DFT results

We ran HSE06 + spin-orbit coupling on hole carriers in monoclinic BaSrTiS₄ (space group P2₁/m, no. 11) and found that its maximum PF/τ at 300 K is 15 ×10¹⁰ W/(m K² s), its maximum PF/τ at 600 K is 27 ×10¹⁰ W/(m K² s) and its maximum PF/τ at 900 K is 34 ×10¹⁰ W/(m K² s).